DFT results

One impact of a neutral 25 eV Ar atom on Ge(100)-(2×1), with one Cl on each dimer atom (incident along the normal, on a line that passes 0.71 Å from Ge 2.6 Å below the top and 1.29 Å from Ge 4.0 Å below the top, slab at 0 K, at the moment of the greatest force on the projectile) was studied in r2SCAN molecular dynamics (remark: one trajectory, not a mean), where its total force on the impinging particle equals 39.8 eV/Å, its instantaneous distance of the projectile from the nearest germanium atom equals 1.58 Å, its projectile depth d below the host's uppermost atom (d < 0 above it) equals 1.13 Å and its E_kin,proj equals 2.28 eV.